Computed values

mBEEF gives the (100) surface of NaBaAgSnSe4 in I-4 (14.8 Å film) (remark: doubtful: it includes the strain energy of another functional's geometry) a surface energy of 0.23 J/m².